Crystal; Case; Functional; Remark; Result
Ga2O3 in the amorphous state; "Ga atom (with a share of the trapped electrons; neighbours O at 1.83, 1.89 and 1.97 Å; nearest metal Ga at 2.45 Å; 1.73 Å from the defect) at an O vacancy (charge 0; the missing O was bonded to 3 Ga; nearest metals Ga at 1.3 Å, Ga at 1.7 Å, Ga at 3.0 Å, Ga at 3.2 Å and Ga at 3.3 Å)"; LAK ΔSCF on r2SCAN geometries; "not checked against measurements; a learned potential made the glass; includes a lasting rearrangement of the glass"; core-level Ga 2p binding-energy shift (relative to its element's mean in the defect-free film) -0.26 eV
gallium nitride; complex of interstitial fluorine and a phosphorus substitutional on nitrogen (F_{i}–P_{N}), charge +1, atom: Ga with 4 N at 1.89 to 2.42 Å and 1 F at 1.94 Å, 1.9 Å from the defect; HSE06 ΔSCF on r2SCAN geometries; such values missed their lab check, which had only other elements; core-level Ga 2p binding-energy shift (relative to the perfect crystal) 1.01 eV
low-density amorphous InGaZnO4 (5.24 g/cm³); "Ga atom (with a share of the trapped electrons; neighbours O at 1.86, 1.87 and 1.91 Å; nearest metal In at 2.64 Å; 2.85 Å from the defect) at interstitial H (charge -1; as a hydroxyl; nearest metals Zn at 2.7 Å, In at 2.8 Å, Ga at 2.8 Å, In at 3.0 Å and Zn at 3.1 Å)"; r2SCAN ΔSCF; "not checked against measurements; a learned potential made the glass; metals trap two of the electrons, and in HSE06 such forms are almost never as stable as charge +1; includes a lasting rearrangement of the glass; without the cell's charged background, about 0.2 eV higher per unit of positive charge"; core-level Ga 2p binding-energy shift (relative to its element's mean in the defect-free film) -0.58 eV